Calculated properties

2H-WS₂, N_{S}-N_{S}, 2H structure with measured lattice constants, Cs-symmetric defect in charge state 0; r2SCAN meta-GGA; average N–W distance over 3 neighbors for the second of the defect's two N atoms 2.011 Å; interatomic distance d_N–W averaged over 3 W atoms adjacent to one member of the defect's N pair 2.011 Å; net spin magnetic moment 0 μB